First-principles data

compound, theory, remark, distance to the nearest Au atom at the step's foot [Å], adatom Bader charge at the step's foot [e], unsigned Hirshfeld atomic spin moment at the foot of the step [μB]
single Ti adatom at a triangular-microfacet step edge (B step) on the (111) face of Au, r2SCAN+rVV10, "a lower site may have been missed; the adatom is metastable, as it's lower once it enters or rearranges the surface", 2.59, 1.42, 1.40